Relaxed structures from a DFT study of gaseous SePh2; name: diphenylselenium

They can include metastable forms and fragments. An ion may have rearranged or come apart. Learned potentials proposed many of the starting structures.

The neutral form of SePh2 (12 C, 10 H and 1 Se atoms, singlet), relaxed in ωB97X-D3(BJ):
23
pbc="F F F"
Se -1.448 -0.082 -1.61
C 0.351 -2.306 -1.695
C 1.119 -3.343 -1.158
C 1.198 -3.513 0.224
C 0.499 -2.648 1.072
C -0.285 -1.625 0.54
C -0.356 -1.45 -0.847
H 0.306 -2.156 -2.777
H 1.667 -4.013 -1.827
H 1.806 -4.319 0.644
H 0.557 -2.778 2.156
H -0.842 -0.955 1.2
C 0.483 1.607 -0.275
C 0.874 2.698 0.499
C -0.084 3.578 1.013
C -1.437 3.353 0.759
C -1.836 2.249 0.001
C -0.876 1.378 -0.522
H 1.231 0.925 -0.688
H 1.936 2.87 0.695
H 0.227 4.438 1.613
H -2.192 4.033 1.163
H -2.897 2.058 -0.18

The cation of SePh2 (12 C, 10 H and 1 Se atoms, charge +1, doublet), relaxed in ωB97X-D3(BJ):
23
pbc="F F F"
Se 0.582 1.145 -1.446
C 2.722 -0.609 -1.122
C 3.564 -1.466 -0.424
C 3.308 -1.754 0.922
C 2.212 -1.182 1.582
C 1.353 -0.33 0.899
C 1.606 -0.056 -0.461
H 2.916 -0.379 -2.173
H 4.426 -1.911 -0.927
H 3.978 -2.423 1.469
H 2.037 -1.394 2.639
H 0.515 0.141 1.416
C -1.943 2.144 -0.821
C -3.252 2.083 -0.358
C -3.749 0.886 0.174
C -2.943 -0.258 0.241
C -1.629 -0.214 -0.208
C -1.127 0.998 -0.727
H -1.548 3.074 -1.24
H -3.89 2.968 -0.413
H -4.782 0.841 0.529
H -3.35 -1.192 0.635
H -1.007 -1.111 -0.186
